First-principles data

At the TASK level, Si on C's site near the interface of nitrided SiO2 on the polar faces of 4H-SiC (6.4 Å into the 4H-SiC from interface 1, the Si face, (0001), of 4H-SiC against nitrided SiO2, at a site bonded to 4 Si) (remark: one site in one model; one charge is only metastable; the same calculation in HSE06 missed its lab check) shows a (+2/+1) charge transition level above the VBM of 4H-SiC of -0.31 eV.